C$_5$N$_4$ (I$\bar{4}$) (temperature: 1200) was studied in Boltzmann equation in r2SCAN, where its average lattice thermal conductivity at 1200 K from the Boltzmann transport equation with r2SCAN equals 55.94 W m⁻¹ K⁻¹, its minimum principal component of κ$_{ph}$(1200 K) from the BTE at the r²SCAN level equals 55.89 W m⁻¹ K⁻¹, its ratio of largest to smallest principal lattice thermal conductivity at 1200 K from the phonon Boltzmann equation at the r²SCAN level equals 1.00, its average phonon broadening relative to mode frequency at 1200 K from the BTE with the r2SCAN functional equals 0.60 % and its relative coherence contribution to the lattice thermal conductivity at 1200 K (BTE, r2SCAN) equals 2.00 %.